AuAg₂Sn₄ (001) surface [C2/m, monoclinic], 11.0 Å slab; GGA-PBEsol; vacuum work function: 4.16 eV
Fe₃Co₃NiPt [C2/m, monoclinic]; AM05; average DOS within approximately ±0.4 eV of the Fermi level: 1.074 states/eV per atom; spin polarization near the Fermi level: -38.49 %; largest atomic spin magnetic moment: 2.619 μ_B